Compound, System, Theory, Remark, Result
OH-terminated amorphous HfO₂ (6.7 OH nm⁻²), "reaction [C3H4F3S]* + HfCl4 → Cl* + [C3H4F3S]HfCl3 at a full inhibitor layer of CF3C2H4SH (bound by CF3C2H4SH + OH* → C3H4SF3* + H2O; 3.3 per nm²), less one molecule per cell,, A = 1.19 nm² per cell", r²SCAN+rVV10, not checked against measurements; in the adsorbed product the ligand only bridges to the surface; one patch of a glass that a learned potential made, "reaction energy to the adsorbed products, relative to the separated reactants -0.71 eV"
clean (100) surface of TiN, "reaction ZrCl4 → ZrCl3* + Cl* at a full inhibitor layer of aniline (bound by aniline → C6H6N* + ½ H2; 4.5 per nm²), at a gas pressure of 10 Pa, in a 1.78 nm² simulation cell", transition-state theory on rev-vdW-DF2//r²SCAN+rVV10, "not checked against measurements; from a constrained structure, not a true saddle; other bonds change too; the inhibitors move aside, over an unknown barrier; the top may be a constrained point on the way into the layer; with estimated vibrations", log10 of the rate constant from the adsorbed state in s⁻¹ at 250 °C -3.0
"methylated a-SiO₂ slab modeling SiOCH, bearing 2.8 Si-CH₃ groups and 1.4 OH groups per nm²", "bis(cyclopentadienyl)nickel adsorbed, at a gas pressure of 10 Pa, in a 1.45 nm² simulation cell", transition-state theory on HSE06-D3(BJ)//r²SCAN+rVV10, not checked against measurements; one patch of a glass that a learned potential made; the slab may have a lower form, "log10 θ_eq of the intact molecule at 250 °C, neglecting reactions -6.6"